{"formula": "SnZn4GeSi2N8", "sg": "P1", "case": "biaxial ε∥ = -1%, (001) plane", "xc": "HSE06@PBE", "calculated band gap Eg [eV]": 3.37}
{"formula": "rock-salt AgCl", "case": "under uniaxial strain of +3% in the [001] direction", "xc": "PBE0@PBE", "calculated band gap Eg [eV]": 3.00, "expt.": "unstrained AgCl (Fm-3m): band gap 3.2 eV (298 K)"}
{"formula": "ordered Sn0.75Si0.25C", "sg": "P-43m", "case": "biaxial ε∥ = +1.2%, (001) plane", "xc": "HSE06", "calculated band gap Eg [eV]": 2.28}
{"formula": "GeSb2Te4", "case": "two-dimensional (2D) nanosheet", "xc": "HSE06@PBE", "calculated band gap Eg [eV]": 0.78}
{"formula": "Pb4SSeTe2", "sg": "Pmm2", "case": "+1.6% biaxial strain in the (010) plane", "xc": "PBE", "calculated band gap Eg [eV]": 0.49}
{"formula": "Nb2CSb", "sg": "P6_3/mmc", "case": "with the lattice vectors of Nb2CAs", "xc": "PBEsol", "calculated band gap Eg [eV]": 0.00}
{"formula": "Fe2CsSiAs", "sg": "I4mm", "case": "biaxial ε∥ = +1.5%, (001) plane", "xc": "PBE", "calculated band gap Eg [eV]": 0.00}
{"formula": "Sn2GeSi3N8", "sg": "Pm", "case": "under uniaxial strain of +1.2% in the [001] direction", "xc": "HSE06@PBE", "calculated band gap Eg [eV]": 3.20}
{"formula": "CrMoC2", "sg": "P6_3/mmc", "case": "biaxial ε∥ = +1%, (0001) plane", "xc": "LAK", "calculated band gap Eg [eV]": 0.00}
{"formula": "TiTaSi2", "sg": "Pm", "case": "at 7.5 GPa", "xc": "PBEsol", "calculated band gap Eg [eV]": 0.00}
{"formula": "PdPt3Ge2Si2", "sg": "Pm", "case": "under 8 GPa pressure", "xc": "r2SCAN", "calculated band gap Eg [eV]": 0.00}
{"formula": "IrMoWO9", "sg": "P4mm", "case": "under 3 GPa pressure", "xc": "LDA", "calculated band gap Eg [eV]": 0.00}